Calculated properties

| formula | symmetry | system | functional | remark | result |
|---|---|---|---|---|---|
| V$_5$Cr (100) surface | Cmmm | 10.4-Å-thick slab | MS-PBEl | - | density of states within about 0.2 eV of the Fermi level 1.450 states/eV per atom |
| AuAg$_6$Zn$_2$ | - | (110) surface slab, thickness ≈ 11 Å, indices referred to the ordered cell, Cu substituted for the outermost Ag | PBEsol | - | density of states within about 0.2 eV of the Fermi level 0.267 states/eV per atom |
| CaY2Cu | P4/mmm | (110) surface, 9.9 Å film | PBEsol | - | density of states within about 0.2 eV of the Fermi level 1.180 states/eV per atom |
| TaGa2Al | I4/mmm | (100) surface, 3.8 Å film | HSE03 | doubtful | density of states within about 0.2 eV of the Fermi level 0.810 states/eV per atom |
| SrAu$_2$ZnGa (100) surface | I$\bar{4}$m2 | 6.4-Å-thick slab | PBEsol | doubtful | density of states within about 0.2 eV of the Fermi level 0.446 states/eV per atom |
| Ba$_2$ScO$_4$ (100) surface | I4/mmm | 4.1-Å-thick slab | r2SCAN | - | density of states within about 0.2 eV of the Fermi level 1.040 states/eV per atom |
| MnSnSe4 | P2/m | sheet, 2 layers | PBEsol+SOC | - | density of states within about 0.2 eV of the Fermi level 0.264 states/eV per atom; largest spin moment on one atom 3.007 μB; largest orbital moment on one atom, in size 0.038 μB |
| ScAgGe (11$\bar{2}$0) surface | P$\bar{6}$m2 | 6.5-Å-thick slab | r2SCAN | - | density of states within about 0.2 eV of the Fermi level 0.528 states/eV per atom |
| MgRhSb | F-43m | (110) surface, 6.6 Å film | r²SCAN+SOC | - | density of states within about 0.2 eV of the Fermi level 0.517 states/eV per atom |
| TaV$_5$C$_4$ | - | (100) surface slab, thickness ≈ 12 Å, indices referred to the ordered cell, W substituted for the outermost V | HISS+SOC | - | density of states within about 0.2 eV of the Fermi level 0.345 states/eV per atom |
| TaV$_2$W$_3$ | P4/mmm | - | PBEsol | - | density of states within about 0.2 eV of the Fermi level 0.782 states/eV per atom; shear modulus (Hill average) 69.70 GPa; Young's modulus (Hill average) 192.0 GPa; elastic constant C11 379.9 GPa; elastic constant C12 198.9 GPa; elastic constant C13 201.6 GPa |
| SrY$_4$In$_5$ (110) surface | P4/mmm | 8.0-Å-thick slab | PBEsol | - | density of states within about 0.2 eV of the Fermi level 0.939 states/eV per atom |